Computed values

Formula	Case	Functional	Distance between manganese and the coordinating oxygen of the ligand [angstrom]	Distance from Mn to the nearest coordinated water oxygen [angstrom]	Longest Mn–OH2 bond length [angstrom]
aqueous-phase [Mn(H₃SiO₄)(H₂O)₅]2+	octahedral, quintet, ligand bound by 1 O, protonated at O ×3; ligand, in any protonation state: silicate	B3LYP-D4/C-PCM with no outer waters	1.796	1.987	2.180